When a struck Ga lattice atom in indium gallium arsenide (InGaAs2) (CuAu-ordered zinc blende, PKA bonded to 4 As, 144-atom supercell, 0 K, recoil along [0.79 -1 -0.08], 30° from the nearest bond direction, impact parameter 0.6 Å to the Ga atom 4.1 Å ahead) is calculated with r2SCAN molecular dynamics (remark: not checked against measurements; from the kinematics of one head-on collision with a free atom), the kinematic threshold energy Eth of incident H ions for any lasting lattice damage is 222 eV, the kinematic threshold energy Eth of incident He ions for any lasting lattice damage is 60.9 eV, the kinematic threshold energy Eth of incident B ions for any lasting lattice damage is 26.9 eV, the kinematic threshold energy Eth of incident F ions for any lasting lattice damage is 18.6 eV, the kinematic threshold energy Eth of incident Ar ions for any lasting lattice damage is 13.5 eV and the kinematic threshold energy Eth of incident As ions for any lasting lattice damage is 12.5 eV.
When the product complex of the gas-phase protolysis Ti(N(CH3)2)2Cl2 + HCl → Ti(N(CH3)2)Cl3 + HN(CH3)2 (singlet) is calculated with ωB97M-V//ωB97X-D3(BJ) (remark: not checked against measurements), the H − H(separated reactants) at 298 K is -122.6 kJ/mol.
When a Ga atom (bonded to 4 O at 1.80 to 1.94 Å; bonded to the added O; 5.4 Å into the amorphous InGaZnO4 from the interface) at interstitial O (charge 0; 5.3 Å into the amorphous InGaZnO4 from the interface) in a stack of a-Al2O3/a-InGaZnO4 stack is calculated with HSE06 ΔSCF (remark: atoms' shifts narrowly missed their lab check; one small model of the interface; includes a wider rearrangement of the stack), the Ga 2p chemical shift from the average binding energy in the bulk-like region of the amorphous InGaZnO4 in the absence of the defect is 0.05 eV.
We ran r2SCAN on O_i in cubic Y2O3 (Ia-3) (charge +2, C1 symmetry, local vibrational mode: the 2nd highest of 2, an asymmetric O-O-O stretch) and found that its proportion of the vibrational mode's kinetic energy localised on the oxygen of the defect is 0.44, its kinetic energy distribution (KED) fraction of the mode for O at 1.47 Å from the defect O (higher-share atom of 2) is 0.23, its fraction of the mode's kinetic energy on an O atom 1.47 Å from the defect O (smaller fraction of 2 such atoms) is 0.19 and its angular deviation from ⟨110⟩ of the motion of the oxygen atom in the defect is 8 deg.
When an N(Ga)2(Al) dangling-bond defect near the interfaces of Si3N4 with the polar faces of Al0.25Ga0.75N (0.8 Å into the Al0.25Ga0.75N from interface 2, the N face, (000-1), of Al0.25Ga0.75N against Si3N4, total charge 0, reaction: N-H → bare N + H on a nearby anion) is calculated with RPBE (remark: one path at one site in one model; not checked against measurements), the ETS − EIS is 1.43 eV, the reverse reaction barrier is 0.50 eV and the reaction energy (negative = exothermic) is 0.93 eV.
When solid Gd(C13H32N3Si2)(hmds)2 (C13H32N3Si2 has SMILES CC(C)N=C([N-]C(C)C)N([Si](C)(C)C)[Si](C)(C)C) (molecular crystal, space group P21/c, 4 formula units per primitive cell, hypothetical packing copied from the Ce analogue) is calculated with r2SCAN-D4//rev-vdW-DF2 (remark: the same calculation in rev-vdW-DF2 missed its lab check on differences between like compounds), the static energy of sublimation ΔE_sub, phonons and molecular vibrations excluded is 138.4 kJ/mol, the approximate solid-to-gas enthalpy change at 298 K (static energy change − 2RT) is 133.4 kJ/mol and the DFT-D4 dispersion term in the electronic sublimation energy is 113.8 kJ/mol.
When a Ga atom (bonded to 4 O; 3.00 Å from the defect) at interstitial H (charge -1; as H on metal; nearest metals Ga at 1.6 Å, Ga at 2.3 Å, Ga at 2.6 Å, Ga at 3.0 Å and Ga at 3.2 Å) in non-crystalline Ga-Zn oxide of metal composition Ga:Zn = 5:1 is calculated with r2SCAN (remark: not checked against measurements; a learned potential made the glass; usually not the lowest form at this charge; without the cell's charged background, about 0.2 eV higher per unit of positive charge; with the core hole its sign may differ), the initial-state chemical shift of the Ga 1s binding energy from its mean in the defect-free film is 0.07 eV and the ΔEB(Ga 1s, initial state) with respect to the same site in the defect-free cell is -0.16 eV.
We ran HSE06 on an O vacancy near the interface of orthorhombic Hf0.5Zr0.5O2(100) on amorphous Al2O3 (2.1 Å into the orthorhombic Hf0.5Zr0.5O2 from interface 2, at a site bonded to 1 Hf + 2 Zr, Fermi level at the VBM of orthorhombic Hf0.5Zr0.5O2, against O2 molecules) (remark: one site in one model; not checked against measurements) and found that its formation energy, charge state +2 is -1.36 eV, its formation energy, charge state +1 is 2.21 eV, its formation energy, charge state 0 is 6.14 eV, its formation energy, charge state -1 is 11.28 eV and its formation energy, charge state -2 is 16.32 eV.
When the reaction O-Fe(C5H5)* + H2O → O-Fe(OH)* + CpH (co-reactant's ligand exchange; following O-H* + FeCp2 → O-Fe(C5H5)* + CpH; the grafted Fe is bonded to one O and one OH of the surface) on α-cristobalite SiO2(101) with 4.9 single silanols per nm² (1.63 nm² cell) is calculated with transition-state theory on RPBE//r2SCAN+rVV10 (remark: r2SCAN+rVV10 missed its lab check on barriers), the log10(rate/s⁻¹) per free site from the gas at 1 Torr, 100 °C is -2.4, the log10(rate/s⁻¹) per free site from the gas at 1 Torr, 200 °C is -1.4, the log10(rate/s⁻¹) per free site from the gas at 1 Torr, 300 °C is -0.8 and the log10(rate/s⁻¹) per free site from the gas at 1 Torr, 400 °C is -0.4.
When the (La_Hf–La_Hf) defect complex in polar orthorhombic HfO2 (Pca2_1) (charge -1, spin 1/2, about C1 symmetry, nucleus: La with 8 O at 2.21 to 3.02 Å, part of the defect, 4.72 Å from the atom with the most spin) is calculated with HSE06 (remark: this charge is never the stable one; the defect's images may have set the spin's place; the electron may be partly the host's own), the N↑ − N↓ in the atom's Voronoi cell is 0.009 electrons, the s-projected spin magnetization within the atom's PAW sphere is 0.001 electrons, the p-orbital spin population in the atom's PAW sphere is 0.006 electrons and the f component of the site's PAW-sphere spin magnetisation is 0.001 electrons.
When a Ga atom (bonded to 4 O at 1.81 to 1.90 Å; 4.0 Å from the defect's centre; 3.0 Å into the amorphous InGaZnO4 from the interface) at an O vacancy with added H (charge +3; 3.0 Å into the amorphous InGaZnO4 from the interface) in a stack of a-SiO2/a-InGaZnO4 stack is calculated with PBEsol ΔSCF on HSE06 geometries (remark: atoms' shifts narrowly missed their lab check; one small model of the interface; includes a wider rearrangement of the stack; an unsure alignment; atoms move off their sites; the passivant doesn't stay bonded at the defect), the Ga 2p chemical shift from the average binding energy in the bulk-like region of the amorphous InGaZnO4 in the absence of the defect is -0.05 eV, the Ga 2p initial-state shift with respect to the average binding energy in the interior of the amorphous InGaZnO4 without the defect is -0.01 eV and the screening contribution to the Ga 2p binding-energy shift with respect to the average inside the a-InGaZnO4 without the defect is -0.04 eV.
We ran HSE06 on r2SCAN geometries on the 102 O atoms in amorphous 3:2:1 indium-gallium-zinc oxide (quenched structure 3, no defects) (remark: such values missed their lab check; a learned potential made the glass) and found that its absolute oxygen-17 quadrupolar coupling C_Q averaged over all oxygen atoms is 3.79 MHz, its magnitude of the ¹⁷O quadrupole coupling constant C_Q averaged over the 49 atoms with 3 metal nearest neighbors is 4.88 MHz and its magnitude of the ¹⁷O quadrupole coupling constant C_Q averaged over the 52 atoms with 4 metal nearest neighbors is 2.80 MHz.
When Ge(100)-p(2×2) + 12.5 N/nm², adsorbed on the bare buckled-dimer surface (in-plane supercell area: 1.28 nm2) is calculated with RPBE//r2SCAN+rVV10 (remark: a rebuilt layer, which a real surface needn't reach; r2SCAN+rVV10 missed its lab check on level shifts), the change in the vacuum level from the unmodified surface, with potentials aligned deep in the slab is 0.05 eV.
We ran RPBE//rev-vdW-DF2 on the decomposition of surface-bound SiH4 to surface-bound SiH3 and H on Si-terminated IrSi(011) (b < a < c) bearing an Si precoverage of 7.6 per nm² (periodic surface cell of 1.57 square nanometres) (remark: not checked against measurements) and found that its energy of reaction with all species adsorbed separately is -0.95 eV.
We ran binary-encounter-Bethe (BEB) theory on G0W0 levels//ωB97X-D3(BJ) on gaseous SnH(OMe)2 (name: hydridodimethoxotin) (remark: not checked against measurements) and found that its rate coefficient for ionization by electron impact (Maxwell–Boltzmann distribution, k_BT_e = 2 eV) is 4e-16 m³/s, its rate coefficient for ionization by electron impact (Maxwell–Boltzmann distribution, k_BT_e = 3 eV) is 3.1e-15 m³/s, its rate coefficient for ionization by electron impact (Maxwell–Boltzmann distribution, k_BT_e = 5 eV) is 1.9e-14 m³/s and its rate coefficient for ionization by electron impact (Maxwell–Boltzmann distribution, k_BT_e = 10 eV) is 9.8e-14 m³/s.
When the reaction Ru(EtCp)2* → Ru(EtCp)* + (EtCp)* on Ru(10-15) precovered with 11.8 H per nm² (periodic surface cell of 1.69 square nanometres) is calculated with r2SCAN+rVV10//rev-vdW-DF2 (remark: the same calculation in rev-vdW-DF2 missed its lab check on clean surfaces' barriers; an adsorbate's ring lies on the surface, and has nearly left its metal; an adsorbed state may be short-lived), the intrinsic activation energy of the surface step, from the adsorbed reactant is 0.52 eV.